Computed values

crystal & case & method & remark & principal value of the isotropic elastic dipole tensor, P, for q = +4 and E$_{F}$ = E$_{VBM}$ (positive = expansive) [eV] \\
\hline
3C-SiC & interstitial Si (Si$_{\mathrm{i}}$), in its lowest form at each charge & DFT-r2SCAN & not checked against measurements & 14.3 \\